At the DFT (r2SCAN) level, Y5ScSb6 (C2/m) shows a minimum distance from Sc to its nearest neighbors of 3.010 angstrom and a first-shell Sc bond distance (max.) of 3.018 angstrom. At the DFT (r2SCAN) level, Sc4ZrO (C2/c) shows a minimum distance from Sc to its nearest neighbors of 2.226 angstrom and a first-shell Sc bond distance (max.) of 2.270 angstrom. According to DFT (r2SCAN), ScZr5 (Cm) has a minimum distance from Sc to its nearest neighbors of 3.163 angstrom and a first-shell Sc bond distance (max.) of 3.292 angstrom. According to DFT (r2SCAN), Sc2CuC2 (C2/m) has a minimum distance from Sc to its nearest neighbors of 2.182 angstrom and a first-shell Sc bond distance (max.) of 2.483 angstrom. According to DFT (r2SCAN), Sc5Ni (C2/m) has a minimum distance from Sc to its nearest neighbors of 2.647 angstrom and a first-shell Sc bond distance (max.) of 3.832 angstrom. According to DFT (PBEsol), ScAuAl (P-62c) (+1.6% biaxial strain in the (10-10) plane, other dimensions held) (remark: doubtful: the k-mesh, or the interpolation on it, may be too coarse) has a minimum distance from Sc to its nearest neighbors of 2.864 angstrom and a first-shell Sc bond distance (max.) of 3.211 angstrom.